## HF2⁻-induced rupture of the Ge–Ge bond in the model SiGe cluster Ge(SiH3)2(OH)-GeH3 in water, direct mechanism with no adduct intermediate, 3 additional explicit waters, etchant concentration 1 mol/L
PBE0-D3(BJ)/SMD//B3LYP-D4 results
remark: this method missed its lab check
ΔG(INT) relative to isolated reactants (bond cleaved, new group on central atom, T = 25 °C): 119.1 kJ mol⁻¹
G_rel of the 2nd TS (H transfer, 25 °C, reference: reactants at infinite separation): 128.4 kJ mol⁻¹